Calculated properties

Formula & Space group & System & Method & Remark & Result \\
\hline
CaCuO$_2$ & #123 & Sr at the Ca position (SrCa), 1/8 substitution & GGA-PBEsol & - & substitution energy E$_{sub}$ 0.36 eV \\
(11$\bar{2}$0)-oriented Si$_3$CGe$_2$ surface & #156 & 5.4 Å thin film & GGA-PBE & doubtful: it includes the strain energy of another functional's geometry & surface formation energy 0.62 J/m2 \\
1T-titanium(IV) selenide & #164 & atomically thin sheet, N = 3 layers & DFT-LDA & - & work function Φ 5.64 eV \\
B2 TiRu & - & W at the Ti position (WTi), 1/16 substitution & r2SCAN meta-GGA & doubtful & substitution energy E$_{sub}$ 2.02 eV \\
(110)-oriented chalcopyrite copper gallium ditelluride surface & - & 8.6 Å thin film & GGA-PBE & - & ionisation energy 4.78 eV \\
tellurium & - & thin (100)-oriented layer, film thickness ~11 Å & WC & doubtful & D(E) averaged from about 0.2 eV below to about 0.2 eV above E$_F$ 0.505 states/eV per atom \\
1T'-tantalum(IV) telluride & - & - & GGA-PBE & doubtful: it includes the strain energy of another functional's geometry & E$_f$ -0.31 eV per atom \\
wurtzite GaAs & P63mc & neutral As vacancy, 36-atom cell & DFT-LDA & doubtful & cell spin magnetic moment 0.219 μ_B; largest single-site spin moment (m$_{max}$) 0.013 μ_B \\